{"compound": "Ti2PdZn8", "space_group": "C2/m", "method": "r2SCAN", "Drude plasma frequency [eV]": 3.30, "root-mean-square Fermi velocity [×10⁵ m/s]": 4.06, "product of resistivity and mean free path [×10⁻¹⁶ Ω m²]": 19.7, "ħω_p,min [eV]": 2.45, "maximum Drude plasma frequency [eV]": 4.29, "electrical resistivity times electron mean free path (ρ·λ) for transport along the best axis [×10⁻¹⁶ Ω m²]": 11.8}
{"compound": "GeInLaMg2", "space_group": "I4mm", "method": "r2SCAN", "Drude plasma frequency [eV]": 3.57, "root-mean-square Fermi velocity [×10⁵ m/s]": 5.47, "product of resistivity and mean free path [×10⁻¹⁶ Ω m²]": 22.7, "ħω_p,min [eV]": 3.32, "maximum Drude plasma frequency [eV]": 4.03, "electrical resistivity times electron mean free path (ρ·λ) for transport along the best axis [×10⁻¹⁶ Ω m²]": 17.8}
{"compound": "FeTa6W5", "space_group": "Immm", "method": "r2SCAN", "Drude plasma frequency [eV]": 5.02, "root-mean-square Fermi velocity [×10⁵ m/s]": 5.56, "product of resistivity and mean free path [×10⁻¹⁶ Ω m²]": 11.9, "ħω_p,min [eV]": 4.56, "maximum Drude plasma frequency [eV]": 5.66, "electrical resistivity times electron mean free path (ρ·λ) for transport along the best axis [×10⁻¹⁶ Ω m²]": 9.57}
{"compound": "IrPtTaTi", "space_group": "I-4m2", "method": "r2SCAN", "Drude plasma frequency [eV]": 4.92, "root-mean-square Fermi velocity [×10⁵ m/s]": 4.26, "product of resistivity and mean free path [×10⁻¹⁶ Ω m²]": 9.71, "ħω_p,min [eV]": 4.41, "maximum Drude plasma frequency [eV]": 5.16, "electrical resistivity times electron mean free path (ρ·λ) for transport along the best axis [×10⁻¹⁶ Ω m²]": 8.82}